DFT results

Compound & Space group & Case & Method & Remark & Result \\
\hline
monoclinic gallium oxide & - & mercury replacing gallium, charge 0, spin 1/2, on the Ga site with 6 O at a mean 2.00 Å, about C1 symmetry, nucleus: Ga with 6 O at 1.94 to 2.04 Å, 3.13 Å from the atom with the most spin & PBEsol on HSE06 geometries & - & C$_{Q}$(⁶⁹Ga) -5.85 MHz; Voronoi spin population of the atom 0.000 electrons \\
hexagonal gallium nitride & - & molybdenum replacing gallium, charge +1, spin 1, about C3v symmetry, nucleus: Ga with 4 N at 1.94 to 1.98 Å, 3.27 Å from the atom with the most spin, mean of 3 alike & PBEsol on HSE06 geometries & - & C$_{Q}$(⁶⁹Ga) 10.8 MHz; Voronoi spin population of the atom 0.015 electrons \\
quartz (silica) & #154 & aluminum replacing silicon adjacent to gallium replacing silicon, charge -1, spin 1/2, about C1 symmetry, nucleus: Ga with 4 O at 1.78 to 1.90 Å, part of the defect, 1.9 Å from the atom with the most spin & DD-PBE0 on HSE06 geometries & - & C$_{Q}$(⁶⁹Ga) 34.6 MHz; Voronoi spin population of the atom -0.005 electrons \\
InGaZnO4 & P2/m & Li on Zn's site next to Mg on Zn's site, Ga and Zn ordered in rows, charge 0, spin 1/2, about C1 symmetry, nucleus: Ga with 5 O at 1.87 to 2.11 Å, 1.91 Å from the atom with the most spin & DD-PBE0 on HSE06 geometries & the sign means little, as η is near 1 & C$_{Q}$(⁶⁹Ga) -13.0 MHz \\